Simulation summary

formula  space group  case  functional  remark  result
Ag12GaSn3  P4/mmm  neutral point defect Ag_Sn (site 1 of 2), supercell size: 32 atoms, reference: pure elements  r2SCAN+SOC  doubtful: it includes the strain energy of another functional's geometry  formation energy E_f -0.09 eV
HfTa3C2  P-3m1  -  HSE  -  ΔHf -0.76 eV/atom
LiInP2O7  P21  -  r²SCAN  -  a 4.916 Å; unit-cell edge length b 8.461 Å; c lattice constant 7.097 Å
ScVP2O8  C2/m  neutral point defect Va_O (site 2 of 3), supercell of 36 atoms  HSE  -  theoretical max. energy gap near EF 3.039 eV; theoretical E_gap (HOMO-LUMO) 3.039 eV; cell spin magnetic moment 6 μ_B; largest local magnetic moment (spin contribution) 1.638 μ_B